DFT results

| Formula | Space group | Theory | Result |
|---|---|---|---|
| NaCrH4 | P21 | r²SCAN | volumetric mass density 2.49 g/cm^3; E<sub>hull</sub> (compound itself excluded from the hull) 36 meV per atom; cohesive energy per atom 2.43 eV per atom |
| Na1 O4 V2 | P2<sub>1</sub>/m, monoclinic | r²SCAN | largest atom-resolved magnetic moment 1.18 Bohr magnetons; μ<sub>0M</sub> 0.42 T; lowest energy among non-FM spin configurations, referenced to FM 4 meV per magnetic atom |
| CsPaO3 | Pm-3m | HSE | calculated E<sub>g</sub>^dir 4.95 eV; volumetric mass density 7.97 g/cm^3 |
| La1 Ni1 Si2 | Cmcm, orthorhombic | r²SCAN | E<sub>form</sub> -0.8 eV per atom |
| Cd2 Eu1 Sb2 | P-3m1, trigonal | r²SCAN | shear elastic modulus 21.6 GPa; Young's modulus of elasticity 56 GPa |
| O8 P2 Rb1 Ta1 | R-3, rhombohedral | r²SCAN | volumetric mass density 4.07 g/cm^3; E<sub>hull</sub> (compound itself excluded from the hull) 5 meV per atom; cohesive energy per atom 5.85 eV per atom |
| Cl1 Ga1 O1 | Pca2<sub>1</sub>, orthorhombic | HSE | calculated E<sub>g</sub>^dir 4.37 eV |
| Nb1 Rb3 S2 Se2 | Fmm2, orthorhombic | HSE | calculated bandgap 2.9 eV |
| Fe4 La3 Na1 O12 | I4/mmm, tetragonal | r²SCAN | calculated bandgap 0.0 eV |
| Br1 Cl1 Hg2 | I4mm, tetragonal | a fit to the RPA's screening (on r2SCAN's bands) | screening parameter 1.21 Å⁻¹ |
| Cl12 Fe1 Li1 W3 | P2, monoclinic | r2SCAN+U+rVV10 | volume 23 Å^3/atom |
| Cl6 Mo1 W1 | P312, trigonal | r2SCAN+U+rVV10 | volume 24 Å^3/atom |
| Ba2 Bi1 O6 Pa1 | R-3, rhombohedral | r²SCAN | volume 17 Å^3/atom |
| Br6 K4 V1 | Im-3m, cubic | r2SCAN+U+rVV10 | volumetric mass density 2.95 g/cm^3; E<sub>hull</sub> (compound itself excluded from the hull) 52 meV per atom |
| KBa2CrTe5 | Cmcm | r2SCAN+rVV10 | volume 34 Å^3/atom |
| Cl6 Mo1 V2 | C2/c, monoclinic | r2SCAN+U+rVV10 | E<sub>form</sub> -1.4 eV per atom |